DFT results

Formula; System; Theory; Remark; Result
OH-terminated α-quartz SiO2(0001) (geminal silanols, 9.7 OH/nm²); etch step (*O)2SiF2 + FNO(g) → (*O)SiF3 + *ONO (FNO breaking the Si-O back bond), 1.44 nm² cell; r²SCAN+rVV10; charges from the smooth valence density; sum of the Bader charges of the atoms from the gas phase (products adsorbed) -0.65 e
bare MgO(100) slab; etch step Cl2(g) → Cl (on 1 Mg) + Cl (on 1 O) (Cl2 breaking its Cl-Cl bond), 1.41 nm² cell; r²SCAN+rVV10; charges from the smooth valence density; "net charge of the gas-derived atoms at the transition state from Bader analysis -0.72 e; sum of the Bader charges of the atoms from the gas phase (products adsorbed) -0.79 e"
β-Si3N4(0001) slab capped with 6.0 NH2/nm² and 6.0 NH/nm²; "etch step (*N)2(*NH)GeF + H2O(g) → (*N)2GeF(OH)···*NH2 (H2O adding across the Ge-N back bond (to *NH); Ge in place of the reacting Si atom), 1.50 nm² cell"; r²SCAN+rVV10; charges from the smooth valence density; "net charge of the gas-derived atoms at the transition state from Bader analysis -0.07 e; sum of the Bader charges of the atoms from the gas phase (products adsorbed) -0.14 e"